At the r2SCAN+rVV10 level, D1a TiCu4 shows a D(E) averaged from about 0.2 eV below to about 0.2 eV above EF of 0.478 states/eV per atom.